DFT results

Compound; Space group; System; Theory; Remark; Result; lab value
ZrTi3Se8; P-4m2; +1% biaxial strain in the (100) plane; GFN1-xTB (tight binding); -; "D(E) averaged from about 0.4 eV below to about 0.4 eV above EF 0.999 states/eV per atom; energy difference ΔE with respect to the unstrained lattice 1.138 meV atom⁻¹; half-trace of the in-plane stress tensor (compression negative) 0.877 GPa"; -
TiC; Fm-3m; on the lattice of TiN; DFT-LDA; -; "D(E) averaged from about 0.2 eV below to about 0.2 eV above EF 0.142 states/eV per atom; isotropic shear modulus μ (Hill approximation) 230.2 GPa; Hill-averaged Young's modulus 569.3 GPa; single-crystal elastic constant C11 760.8 GPa; single-crystal elastic constant C12 159.2 GPa; single-crystal elastic constant C44 192.3 GPa"; "unstrained TiC (Fm-3m): shear modulus 193.1 GPa, C44 178.8 GPa; unstrained TiC (NaCl structure, Fm-3m): C12 113 GPa; unstrained TiC (fcc, Fm-3m): Young's modulus 451 GPa; unstrained TiC (halite, Fm-3m): C11 513 GPa (single crystal)"
CuBiSCl2; Cmcm, #63; -1% uniaxial strain along [100]; DFT-LDA; -; "energy difference ΔE with respect to the unstrained lattice 0.299 meV atom⁻¹; uniaxial normal stress (compression negative) -0.467 GPa"; -
ScAlO3; R3c, #161; -; GGA-PBE; -; direction-averaged hole mass mh (harmonic mean) 1.104 mₑ; -
Sn3C2Ge; I-4m2, #119; +0.75% uniaxial strain along [110]; GGA-PBEsol; -; calculated band gap Eg 0.0 eV; -
W3MoTe8; Pm; at 2 GPa; r2SCAN+rVV10; -; calculated band gap Eg 0.0 eV; -
WMoS2Se2; P-6m2, #187; at 4 GPa; GFN1-xTB (tight binding); without LO-TO splitting; highest optical phonon frequency at Γ 409 cm^-1; -
ZrCrN2; P4/mmm; on the lattice of ZrTiN2; MACE-MPA-0 (machine-learned potential); -; lowest zone-center optical phonon frequency (negative if imaginary) 121.5 cm^-1; -